| Formula | Space group | Functional | Quadrupole coupling size (Sb) [MHz] | Highest NQR line (Sb) [MHz] |
|---|---|---|---|---|
| SrAu<sub>2</sub>Sb | Cmcm | DFT (r2SCAN) | 133 | 35.4 |